Ba2Sr2AsBiO in No. 44 was studied in r2SCAN+D3(BJ)-ATM, where its conduction-band effective mass equals 0.25 m0.

Co4Si in I4/m was studied in DFT-PBEsol, where its bulk elastic modulus equals 232 GPa.

zinc-blende Si0.5Ge0.5 (uniaxial [110] strain of +0.75%) was studied in GFN1-xTB (tight binding), where its strain energy equals 0.387 meV per atom and its longitudinal stress in uniaxial tension (+) or compression (−) equals 0.773 GPa.

Ta2ZrN3 in No. 190 was studied in LAK, where its atomic volume equals 12.3 Å³/atom.

Ga2Al2BAs5 in No. 160 was studied in DFT-PBEsol (remark: doubtful: the gap is so narrow that the bands may be crossed or inverted), where its calculated smallest valence-to-conduction band gap at the same k-point equals 0.143 eV.

Within DFT-r2SCAN, Sr2AuAs in R3m is found to have an atomic volume of 33.2 Å³/atom.

ordered Sc0.5Ga0.25Al0.25N in No. 156 was studied in optB88-vdW, where its conduction-band effective mass equals 0.30 m0.

MgIn3 in I4/mmm was studied in DFT-r2SCAN, where its atomic volume equals 24.3 Å³/atom.